alpha-LiBi(110) slab, 11.8 Å thin film / optB86b-vdW (remark: doubtful) / WF: 4.10 eV
Cr3C (space group Pnma), (010) surface, 9.9 Å film / r²SCAN / WF: 4.22 eV
SrMnIrP2 (space group I-4m2), (100) surface, 3.9 Å film / PBEsol / WF: 4.57 eV
Sr2CaPbS4 (space group P2/m), Al substituting for Pb, 16.7% Al / HSE06 / theoretical maximum gap around the Fermi energy: 1.680 eV / theoretical ε(lowest unoccupied) − ε(highest occupied): 0.824 eV / net μ_spin per cell: 1 μ_B / highest spin magnetic moment among all atomic sites: 0.414 μ_B
Co4Fe4PdPt3Ni4 (space group C2/m, #12) / PBEsol+DMFT / largest lasting magnetic moment of any d shell in the paramagnetic regime: 2.486 μ_B / maximum equal-time d-shell moment: 2.733 μ_B
copper(I) dicyanamide (space group Cmcm, #63), F atom occupying a N lattice site (next to 1 C), F doping level: 4.17% / r2SCAN0 / theoretical maximum gap around the Fermi energy: 4.306 eV / theoretical ε(lowest unoccupied) − ε(highest occupied): 4.306 eV
LiSr2SiO4F (space group P2_1/m, #11), Na atom occupying a Li lattice site, 1-in-4 replacement / HSE06 / unit-cell parameter a: 6.609 angstrom / b: 5.480 angstrom / cell length c: 6.950 angstrom / average of the 5 shortest interatomic distances from the doping site: 2.214 angstrom / volumetric strain based on volume per atom: 1.938 %
La2AsTe (space group R-3m, #166) / optB88-vdW / density of electronic states g(E) within roughly 0.2 eV on either side of the Fermi level: 0.412 states/eV per atom / average Fermi velocity: 5.929 10⁵ m/s
BaCeN2 (space group P6_3/mmc, #194) / MACE-MPA-0 (machine-learned potential) / average volume per atom: 19.0 Å³ per atom
Rh3Pt (space group P4/mmm, #123) / PBEsol / formation enthalpy: -0.01 eV per atom
arsenic selenide, S atom occupying a Se lattice site (3-fold site) in a sheet, 1-in-27 replacement / HSE06 / theoretical maximum gap around the Fermi energy: 1.239 eV / theoretical ε(lowest unoccupied) − ε(highest occupied): 1.239 eV
Ba2LuWO6 (space group Fm-3m, #225), Y atom occupying a Lu lattice site, 1-in-4 replacement / LDA (remark: doubtful: it includes the strain energy of another functional's geometry) / substitution energy: 0.06 eV